[HSE06 on r2SCAN geometries] low-density a-InGaZnO₄ model with ρ = 5.53 g·cm⁻³, Ga atom (bonded to 4 O at 1.81 to 1.86 Å), defect-free, quenched sample 6 (remark: such values missed their lab check; a learned potential made the glass): C_Q (e²qQ/h) of ⁷¹Ga = 7.8 MHz
[r2SCAN+rVV10] uncovered Ir(111) surface, etch step CF4(g) → CF3 (on 1 Ir) + F (on 1 Ir) (CF4 breaking its C-F bond), 1.02 nm² cell: transition-state Bader charge of the reacting C atom = 2.12 e, transition-state Bader charge of the reacting F atom = -0.60 e